[HISS] SnS2 (R-3m): computed largest spacing between adjacent energy levels near the Fermi level = 2.618 eV, computed energy gap between occupied and unoccupied states = 2.618 eV [measured: SnS2 (CdI2 type, berndtite, P-3m1): band gap = 2.2 eV]
[HSE12] YTaAl (P4/nmm), (100) surface, 10.1 Å film (remark: doubtful: it includes the strain energy of another functional's geometry): surface energy = 1.79 J m⁻²
[HSE] NaHClBr (Cm), (010) face, thickness t = 4.4 Å: ionization energy = 7.89 eV
[r²SCAN] Ga₇P₃As₂Sb₂ (Cm), neutral V_P (site 2 of 3), simulation box of 42 atoms: mean outward relaxation of the nearest neighbours around the defect = -0.562 angstrom, maximum host-atom displacement = 2.305 angstrom
[rev-vdW-DF2] NbW3S5Te3 (P3m1), N substituting for S (site 3 of 5), 1 in 15 (remark: doubtful): density of electronic states g(E) within roughly 0.4 eV on either side of the Fermi level = 0.374 states/eV per atom
[SevenNet-0 (machine-learned potential)] Nb₇Rh₆ (R-3m): bulk modulus K = 201 GPa
[HSE] Mg₂Al₂S₂Se₃, neutral V_Se (3-fold site) in a sheet, simulation box of 36 atoms: computed largest spacing between adjacent energy levels near the Fermi level = 1.025 eV, computed energy gap between occupied and unoccupied states = 1.025 eV
[r²SCAN] HfSiC₂ (Pmc2₁), (010) face, thickness t = 12.4 Å: electron affinity (EA) = 3.20 eV
[DFT-LDA] Zr₃ZnIn₂ (P4/mmm), (110) face, thickness t = 4.4 Å (remark: doubtful: it includes the strain energy of another functional's geometry): surface energy = 1.64 J m⁻²
[r²SCAN] Pd₄Ni, thin (001)-oriented layer, slab thickness ca. 9 Å, Miller indices {100} in the underlying cubic lattice, Pt substitution at the outermost Pd positions: density of electronic states g(E) within roughly 0.2 eV on either side of the Fermi level = 1.234 states/eV per atom, spin polarization around the Fermi energy = -40.58 %, largest local magnetic moment (spin contribution) = 1.039 Bohr magnetons
[HSE] ZrS₂Br₂, neutral V_S (site 2 of 2) in a sheet, simulation box of 30 atoms (remark: doubtful): ionization energy = 6.80 eV
[MACE-MPA-0 (machine-learned potential)] Hf₂ZnN (R-3m): frequency of the lowest Γ-point optical mode (negative values denote imaginary frequencies) = 85.16 1/cm
[r²SCAN] YScPd₂Ga₂ (P-3m1), (11-20) face, thickness t = 8.8 Å: work function = 4.12 eV
[GGA-PBEsol] V₃Mo (Cmcm), (001) face, thickness t = 6.4 Å: density of electronic states g(E) within roughly 0.2 eV on either side of the Fermi level = 1.240 states/eV per atom
[r2SCAN+SOC] Pd₂In₃ (P-3m1): density of electronic states g(E) within roughly 0.4 eV on either side of the Fermi level = 0.266 states/eV per atom
[TM] CaF2-type PtAl₂, Sb_Pt, 1 out of 16: density of electronic states g(E) within roughly 0.4 eV on either side of the Fermi level = 0.366 states/eV per atom
[GGA-PBEsol] W₂MoCrN₄ (P-6m2): atomic volume = 9.4 Å^3/atom
[MS-B86bl] Hf₂Zr₂MoC₅ (R3m), neutral Mo_Zr (site 2 of 2), simulation box of 30 atoms: density of electronic states g(E) within roughly 0.4 eV on either side of the Fermi level = 0.272 states/eV per atom
[GGA-PBEsol] YPo (Fm-3m), (10-10) face, thickness t = 3.8 Å: surface energy = 0.71 J m⁻²
[optPBE-vdW] NiCo₂Se₄ (C2/m), (010) face, thickness t = 3.5 Å: density of electronic states g(E) within roughly 0.2 eV on either side of the Fermi level = 0.861 states/eV per atom
[HISS] Fe₅PtPd₄ (P4/mmm), (110) face, thickness t = 7.6 Å (remark: doubtful: the run may have ended in a false, metastable or unconverged electronic or spin state): density of electronic states g(E) within roughly 0.2 eV on either side of the Fermi level = 0.244 states/eV per atom, spin polarization around the Fermi energy = -14.41 %, largest local magnetic moment (spin contribution) = 3.624 Bohr magnetons
[GGA-PBEsol] Cu₂Sn₃, thin (0001)-oriented layer, approximately 13 Å thick: a-axis lattice constant = 4.321 angstrom, average nearest-neighbor distance = 2.623 angstrom, vertical distance between the top and bottom atoms = 10.74 angstrom
[PET-OMAD-S (machine-learned potential)] TiTaN (P3m1): elastic stiffness constant C44 = 91.03 GPa, Poisson's ratio (Voigt–Reuss–Hill average) = 0.301
[r²SCAN] BaPtCu (P-6m2), neutral Pt_Cu, simulation box of 24 atoms: density of electronic states g(E) within roughly 0.4 eV on either side of the Fermi level = 0.401 states/eV per atom
[r²SCAN] Zr₃Fe₂Si₃ (Cmcm), Sn_Si (next to 2 Fe and 7 Zr), 1 out of 18: substitution energy = 1.23 eV
[rVV10] Pt5Se9Te (Cm): density of electronic states g(E) within roughly 0.4 eV on either side of the Fermi level = 0.328 states/eV per atom
[HSEsol] Zr₂Co₂Sn (P4/mbm), (101) face, thickness t = 11.9 Å: work function = 3.61 eV
[HSEsol] LaY₂InO (P4/mmm), neutral V_O, simulation box of 30 atoms: density of electronic states g(E) within roughly 0.4 eV on either side of the Fermi level = 0.559 states/eV per atom
[DFT-LDA] Cr₂Ir₃B₅ (Imm2), neutral V_Ir (4-fold site), 50-atom cell, chemical potentials of the pure elements (remark: doubtful: it includes the strain energy of another functional's geometry): E_form = 4.00 eV
[GGA-PBEsol] BaMnP (P4/nmm), S_P, 1 out of 8: a-axis lattice constant = 3.764 angstrom, lattice parameter c = 10.14 angstrom, mean distance between the dopant and its 4 nearest neighbours = 2.245 angstrom, relative change in mean atomic volume = -0.580 %
[GGA-PBEsol] Hf₂Pd₉Sn (P4/mmm), Ta_Hf, 1 out of 4: substitution energy = 1.73 eV
[HSE] Ti₂NbMoC₄ (R-3m), (11-20) face, thickness t = 6.1 Å (remark: doubtful: it includes the strain energy of another functional's geometry): surface energy = 3.42 J m⁻²